Simulation summary

Within TASK, Mg<sub>6</sub>Ir<sub>2</sub>Ag (P-3m1) is found to have a density of states within about 0.2 eV of the Fermi level of 0.368 states/eV per atom.
Within HSE, the (100) surface of TiNb<sub>4</sub>Ge<sub>3</sub> (I4/mcm) (10.1 Å thin film) is found to have a density of states within about 0.2 eV of the Fermi level of 0.647 states/eV per atom.
The (110) surface of Y<sub>3</sub>Cu<sub>2</sub> (Cmmm) (4.2 Å thin film) was studied in mBEEF, where its density of states within about 0.2 eV of the Fermi level equals 1.081 states/eV per atom.
The (010) surface of Ta5Mo (Cmmm) (20.8 Å film) was studied in HSE, where its density of states within about 0.2 eV of the Fermi level equals 0.940 states/eV per atom.
Within HSE, the (100) surface of Au<sub>5</sub>Cu<sub>4</sub>Ga<sub>2</sub> (C2/m) (12.8 Å thin film) is found to have a density of states within about 0.2 eV of the Fermi level of 0.263 states/eV per atom.
The (010) surface of MgNi5P2 (Immm) (15.9 Å film) was studied in BEEF-vdW, where its density of states within about 0.2 eV of the Fermi level equals 0.588 states/eV per atom.
The (10-10) surface of Hf<sub>3</sub>PtAl<sub>3</sub>Ge<sub>2</sub> (P-62m) (5.9 Å thin film) was studied in SG4, where its density of states within about 0.2 eV of the Fermi level equals 0.625 states/eV per atom.
The (110) surface of NbPt<sub>2</sub> (I4/mmm) (4.8 Å thin film) was studied in vdW-DF-cx, where its density of states within about 0.2 eV of the Fermi level equals 0.798 states/eV per atom.
Within HSEsol, the (100) surface of WPt2Ni2 (C2/m) (9.0 Å film) is found to have a density of states within about 0.2 eV of the Fermi level of 0.550 states/eV per atom.
The (100) surface of Sr2PbGe2 (Cmmm) (6.0 Å film) was studied in r2SCAN+rVV10, where its density of states within about 0.2 eV of the Fermi level equals 0.817 states/eV per atom.
Within PBEsol+D3(BJ), the (101) surface of Cu<sub>4</sub>As (I4/m) (9.3 Å thin film) is found to have a density of states within about 0.2 eV of the Fermi level of 0.256 states/eV per atom.
Within rev-vdW-DF2, the (100) surface of Zr<sub>2</sub>Rh<sub>2</sub>Au (P4/mbm) (11.0 Å thin film) (remark: doubtful: the cells may differ in a second way, such as a distortion that only some of them made, so their differences needn't come from the stated change) is found to have a density of states within about 0.2 eV of the Fermi level of 0.581 states/eV per atom.
Within HISS, a slab cut parallel to the (11-20) plane of SrAgCu (around 11 angstroms thick, outermost silver swapped out for cadmium) (remark: doubtful) is found to have a density of states within about 0.2 eV of the Fermi level of 0.392 states/eV per atom.
The (100) surface of ScGa (Cmcm) (15.8 Å thin film) was studied in HSE, where its density of states within about 0.2 eV of the Fermi level equals 0.641 states/eV per atom.
Within BEEF-vdW, the (11-20) surface of CoCu<sub>5</sub>Sn<sub>6</sub> (R-3) (7.0 Å thin film) is found to have a density of states within about 0.2 eV of the Fermi level of 0.609 states/eV per atom.
The (100) surface of BaAg2Zn2 (I4/mmm) (4.7 Å film) was studied in GGA-PBEsol (remark: doubtful), where its density of states within about 0.2 eV of the Fermi level equals 0.478 states/eV per atom.
Within GGA-PBEsol, the (110) surface of TiPdNiSn (F-43m) (11.0 Å thin film) is found to have a density of states within about 0.2 eV of the Fermi level of 0.902 states/eV per atom.
The (010) surface of Ir<sub>5</sub>RhAl<sub>6</sub> (Cmmm) (12.7 Å thin film) was studied in HSE, where its density of states within about 0.2 eV of the Fermi level equals 0.226 states/eV per atom.
The (110) surface of CaYPt<sub>2</sub> (Amm2) (10.0 Å thin film) was studied in N12, where its density of states within about 0.2 eV of the Fermi level equals 0.478 states/eV per atom.
The (001) surface of Pt<sub>8</sub>In (I4/mmm) (7.9 Å thin film) was studied in HSE, where its density of states within about 0.2 eV of the Fermi level equals 0.512 states/eV per atom.
The (110) surface of Ba<sub>4</sub>SrAu<sub>5</sub> (P4/mmm) (5.5 Å thin film) was studied in GGA-PBEsol (remark: doubtful), where its density of states within about 0.2 eV of the Fermi level equals 0.793 states/eV per atom.
Within r2SCAN+D4, the (110) surface of AgCu (P4/mmm) (8.2 Å thin film) (remark: doubtful) is found to have a density of states within about 0.2 eV of the Fermi level of 0.315 states/eV per atom.
Within r²SCAN, Fe<sub>5</sub>Sb<sub>4</sub> (I4/m) is found to have a density of states within about 0.2 eV of the Fermi level of 0.700 states/eV per atom, a spin polarisation near the Fermi level of -42.21 % and a largest spin moment on one atom of 2.627 μB.
The (101) surface of Ba<sub>5</sub>Ag (P4/mmm) (8.1 Å thin film) was studied in GGA-PBEsol, where its density of states within about 0.2 eV of the Fermi level equals 1.567 states/eV per atom.
TaTe<sub>2</sub> (R3m) was studied in HSE03+SOC, where its density of states within about 0.2 eV of the Fermi level equals 0.581 states/eV per atom and its mean Fermi velocity equals 3.572 10⁵ m/s.
Within optB88-vdW, ZrTaIr2 (P4/mmm) is found to have a density of states within about 0.2 eV of the Fermi level of 0.805 states/eV per atom and a mean Fermi velocity of 3.928 10⁵ m/s.
The (100) surface of Ta<sub>2</sub>Mo (C2/m) (4.0 Å thin film) was studied in HSEsol (remark: doubtful), where its density of states within about 0.2 eV of the Fermi level equals 1.006 states/eV per atom.
The (001) surface of Sc<sub>2</sub>As (P4/nmm) (22.3 Å thin film) was studied in HSE, where its density of states within about 0.2 eV of the Fermi level equals 0.701 states/eV per atom.
Within optB86b-vdW, a sheet of NiSe (R-3m) (2 layers) is found to have a density of states within about 0.2 eV of the Fermi level of 0.799 states/eV per atom.
The (010) surface of Ti<sub>2</sub>CrCN<sub>2</sub> (Immm) (8.3 Å thin film) was studied in MS-B86bl, where its density of states within about 0.2 eV of the Fermi level equals 0.288 states/eV per atom, its spin polarisation near the Fermi level equals 19.50 % and its largest spin moment on one atom equals 2.793 μB.
Within r²SCAN, PdAu2Sn4 (C2/m) is found to have a density of states within about 0.2 eV of the Fermi level of 0.325 states/eV per atom.
The (010) surface of TaV<sub>5</sub>C<sub>6</sub> (C2/m) (4.4 Å thin film) was studied in HSEsol, where its density of states within about 0.2 eV of the Fermi level equals 0.447 states/eV per atom.